Q: What does r2SCAN-D4//ωB97X-D3(BJ) give for gaseous C3F8 (name: octafluoropropane)?
A: The adiabatic ionization energy is 11.73 eV.

Q: What does ωB97M-V//ωB97X-D3(BJ) give for gaseous AlF2(PMe3) (name: difluoro(trimethylphosphine)aluminium) (remark: not checked against measurements)?
A: The adiabatic ionization energy is 5.49 eV.

Q: What does ωB97M-V//ωB97X-D3(BJ) give for gaseous W(CF3)F5 (name: pentafluoro(trifluoromethyl)tungsten) (remark: not checked against measurements)?
A: The adiabatic ionisation potential (AIP) for forming the rearranged cation is 9.14 eV, the EA_v is 2.87 eV, the adiabatic electron affinity (AEA) is 3.84 eV and the first VDE of the corresponding monoanion is 4.47 eV.

Task: estimate the ωB97M-V//ωB97X-D3(BJ) result for gaseous BBrI (name: bromoiodoboron).
Answer: adiabatic ionization energy 6.86 eV

Q: What does ωB97M-V//ωB97X-D3(BJ) give for gaseous Ru(CO)2(py) (name: dicarbonyl(pyridine)ruthenium) (remark: not checked against measurements)?
A: The adiabatic ionization energy is 6.03 eV.

Task: estimate the B2GP-PLYP-D3(BJ)//ωB97X-D3(BJ) result for gaseous BiH (name: bismuth monohydride).
Answer: adiabatic ionization energy 8.02 eV

Q: What does PBE0-D3(BJ)//ωB97X-D3(BJ) give for gaseous GaH2F (name: fluorodihydridogallium) (remark: not checked against measurements)?
A: The adiabatic ionisation potential (AIP) for forming the rearranged cation is 9.24 eV, the adiabatic electron affinity (AEA) is 0.53 eV and the first VDE of the corresponding monoanion is 1.42 eV.

Task: estimate the PBE0-D3(BJ)//ωB97X-D3(BJ) result for gaseous RuF(CO)2 (name: dicarbonylfluororuthenium) (remark: not checked against measurements; a ground state's spin is unsure).
Answer: adiabatic ionization energy 9.22 eV

Q: What does ωB97M-V//ωB97X-D3(BJ) give for gaseous InCl2(NSi2H6) (name: dichloro(disilylamido)indium) (remark: not checked against measurements; the ion is at best metastable)?
A: The adiabatic ionization energy is 9.15 eV.

Task: estimate the r2SCAN-D4//ωB97X-D3(BJ) result for gaseous RuFCl2 (name: dichlorofluororuthenium) (remark: not checked against measurements; a ground state's spin is unsure).
Answer: adiabatic ionization energy 9.58 eV

Q: What does B2GP-PLYP-D3(BJ)//ωB97X-D3(BJ) give for gaseous NH (name: imidogen) (remark: a ground state's spin is unsure)?
A: The adiabatic ionization energy is 13.52 eV.

Q: What does B2GP-PLYP-D3(BJ)//ωB97X-D3(BJ) give for gaseous SnCl3(OtBu) (name: (tert-butoxo)trichlorotin) (remark: not checked against measurements; the ion is at best metastable)?
A: The adiabatic ionization energy is 9.54 eV.

Task: estimate the ωB97M-V//ωB97X-D3(BJ) result for gaseous SiH3CH2CH2 (remark: not checked against measurements).
Answer: adiabatic ionization energy 6.95 eV

Task: estimate the B2GP-PLYP-D3(BJ)//ωB97X-D3(BJ) result for gaseous OBr2 (name: oxygen dibromide).
Answer: adiabatic ionization energy 10.08 eV

Q: What does CCSD(T)//ωB97X-D3(BJ) give for gaseous MoO3 (name: molybdenum trioxide)?
A: The adiabatic ionization energy is 11.08 eV.

Q: What does ωB97M-V//ωB97X-D3(BJ) give for gaseous SiCl2(OPh) (name: dichloro(phenoxo)silicon) (remark: not checked against measurements)?
A: The adiabatic ionization energy is 7.13 eV.

Task: estimate the ωB97M-V//ωB97X-D3(BJ) result for gaseous NbF5(C2H4) (name: (ethylene)pentafluoroniobium) (remark: not checked against measurements; DFT may falsely share the charge between the ion's pieces).
Answer: adiabatic ionisation energy (cation relaxes to weakly associated fragments) 10.07 eV

Task: estimate the r2SCAN-D4//ωB97X-D3(BJ) result for gaseous C6HF5 (name: pentafluorobenzene).
Answer: adiabatic ionization energy 9.16 eV

Q: What does ωB97M-V//ωB97X-D3(BJ) give for gaseous CF3C(O)CH2 (remark: not checked against measurements)?
A: The adiabatic ionisation potential (AIP) for forming the rearranged cation is 9.60 eV.

Q: What does CCSD(T)//ωB97X-D3(BJ) give for gaseous MoS2 (name: molybdenum disulfide) (remark: not checked against measurements; spin-contaminated)?
A: The adiabatic ionization energy is 7.98 eV and the first VDE of the corresponding monoanion is 2.93 eV.

Task: estimate the ωB97M-V//ωB97X-D3(BJ) result for gaseous B(CH2Ph)Cl (name: (benzyl)chloroboron) (remark: not checked against measurements).
Answer: adiabatic ionisation potential (AIP) for forming the rearranged cation 6.09 eV

Task: estimate the CCSD(T)//ωB97X-D3(BJ) result for gaseous BCl2 (name: boron dichloride).
Answer: adiabatic ionization energy 7.34 eV

Q: What does ωB97M-V//ωB97X-D3(BJ) give for gaseous Mg(NMe2)(OH) (name: (dimethylamido)(hydroxo)magnesium) (remark: not checked against measurements; a structure keeps a stray imaginary mode)?
A: The adiabatic ionization energy is 7.34 eV.

Task: estimate the ωB97M-V//ωB97X-D3(BJ) result for gaseous MoOCl2(AsH3) (name: (arsine)dichlorooxomolybdenum) (remark: not checked against measurements; a ground state's spin is unsure).
Answer: adiabatic ionization energy 7.62 eV